DFT results

formula & symmetry & case & functional & formation energy [eV atom⁻¹] \\
\hline
Fe$_{2}$OF$_{4}$ & Amm2 & - & r2SCAN+U & -2.4 \\
Cs$_{3}$CoF$_{6}$ & I4/m & nonmagnetic calculation & r2SCAN+U & -2.7 \\
La$_{2}$BiI & R-3m & - & DFT (r2SCAN) & -1.2 \\
NbSeCl & P-3m1 & - & vdW-DF-cx & -1.2 \\
EuIr$_{2}$BeSi & I4mm & - & DFT (PBE) & -0.8 \\
CsRb2As & Fm-3m & - & DFT (r2SCAN) & -0.4 \\
LuUO$_{4}$ & Fddd & - & DFT (r2SCAN) & -3.8 \\
K$_{3}$Mg$_{2}$Ti$_{2}$F$_{13}$ & Immm & - & r2SCAN+U & -3.6 \\